At the r2SCAN+U level, triclinic Cu9Co3B8O24 (P1) shows a theoretical band gap E_g of 0.81 eV.
At the hybrid DFT (HSE06) level, CaSnF6 (Fm-3m) shows a theoretical band gap E_g of 8.14 eV.
At the DFT (r2SCAN) level, tetragonal W54O (P-4m2) (nonmagnetic calculation) shows a theoretical band gap E_g of 0.00 eV.
At the hybrid DFT (HSE06) level, orthorhombic Bi3AlO6 (Cmc2_1) shows a theoretical band gap E_g of 3.89 eV.